Simulation summary

orthorhombic Mn2FePtZn4 [Pmmm], -1% uniaxial deformation along [100]; PBEsol; electronic DOS in a window of about ±0.2 eV centered on the Fermi energy: 0.629 states/eV per atom; electron spin polarization in an energy window around E_F: -48.62 %; max. atomic spin moment m_s: 3.148 Bohr magnetons; strain energy: 0.523 meV atom⁻¹; σ (uniaxial, tension positive): -1.561 GPa